Compound & Space group & Case & Method & Result \\
\hline
Ca2LaSi4 & Immm & - & DFT (r2SCAN) & density ρ 3.47 g/cm³; energy relative to competing phases 3 meV/atom; crystal binding energy relative to isolated atoms 4.47 eV per atom; density of states at the Fermi energy 0.41 per eV per atom \\
Cu₂VO₃(AsO₄) & Cm, No. 8 & - & r2SCAN+U & total magnetic moment per atom 0.00 μB/atom \\
RaMgF4 & Cmcm & - & hybrid DFT (HSE06) & calculated VBM–CBM gap 8.96 eV \\
pyrite-type MgSe₂ & - & - & r2SCAN+rVV10 & κph,a (300 K, r2SCAN BTE) 7.39 W/m·K; b-axis lattice thermal conductivity at 300 K from the Boltzmann transport equation with r2SCAN 7.39 W/m·K; c-axis phonon thermal conductivity κph at T = 300 K (Boltzmann transport equation, r²SCAN meta-GGA) 7.39 W/m·K; r2SCAN BTE mean free path Λ50 at 50% thermal conductivity accumulation at 300 K 42.0 nm; mean κ_lat at 300 K with no phonon–isotope scattering (r2SCAN phonon BTE) 7.99 W/m·K; 4ph share of heat-carrying phonon scattering at T = 300 K in vdW-corrected r2SCAN 10 % \\
Ga₄BiAs₃ & P4̄3m, No. 215 & - & Meep, on r2SCAN+rVV10 & dense L/S contrast of the mask 91.7 %; best focus (BF) difference between two pitches on the photomask 12.0 nm \\
Pd₃Pt₂(103) slab & I4/mmm, No. 139 & - & DFT (r2SCAN) & electron work function 5.17 eV \\
Cs₂HgBr₄ & P2₁/c, No. 14 & - & DFT (r2SCAN) & density ρ 4.50 g/cm³; energy relative to competing phases -3 meV/atom; crystal binding energy relative to isolated atoms 2.46 eV per atom \\
SrZnSn & P6₃/mmc, No. 194 & - & DFT (r2SCAN) & width of the spectral range with hyperbolic behavior 0.00 eV; C* (CIE L*C*h) 15; CIELAB lightness 78; color coordinate a* -1; b* value 15; solar absorptance of a flat surface 50 % \\
TaSbO5 & Cc & - & DFT (r2SCAN) & clamped-ion permittivity ε∞ computed with the r2SCAN functional 4.65 \\
LiBC₄N₄ & P4̄3m, No. 215 & - & DFT (r2SCAN) & volume 16.6 Å3/atom \\
Y₃BiS₆ & P2₁/m, No. 11 & - & r2SCAN+rVV10 & volume 23.7 Å3/atom \\
V₆GeSi(111) slab & Pm3̄, No. 200 & - & DFT (r2SCAN) & electron work function 3.96 eV \\
Ta3Mo5 & Immm & - & linear response in r2SCAN & λe-ph 0.21 \\
NiAuGa₄(100) slab & P4/mmm, No. 123 & spin-unpolarized & DFT (r2SCAN) & electron work function 4.55 eV \\
antiperovskite Li₃OBr & Pm3̄m, No. 221 & - & the RPA on the rivals' mixture (on r2SCAN's orbitals) & RPA energy relative to competing phases 34 meV/atom \\
LaSBr & Pbca, No. 61 & - & HSE06+D3 & E_f -2.42 eV per atom \\
ZnIn₂SnO₆ & Ibca, No. 73 & - & r2SCANh & volume 12.3 Å3/atom \\
perovskite LuGaO₃ & - & - & DFT (r2SCAN) & B0 208 GPa \\
SnS₂ & R3̄m, No. 166 & - & r2SCAN+rVV10 & volume 23.1 Å3/atom \\
Pt₅Ge(021) slab & C2/m, No. 12 & - & DFT (r2SCAN) & surface energy γ 1.36 J/m^2 \\
LiVO(PO4) & Pnma & - & r2SCAN+U & density ρ 3.35 g/cm³; energy relative to competing phases -37 meV/atom \\
Zn₄BeS₅ & I4̄, No. 82 & - & DFT (r2SCAN) & E_f -1.02 eV per atom \\
Sr₂MnRuO₆ & I4/m, No. 87 & - & PBEsol+DMFT at 600 K & relative change in resistivity for a tenfold reduction in the assumed scattering rate 4 %; electronic thermal conductivity κe in the paramagnetic state at 600 K from DMFT 0.6 W/m·K \\
Li₂FeF₆ & P4₂/mnm, No. 136 & - & DFT (r2SCAN) & volume 10.4 Å3/atom \\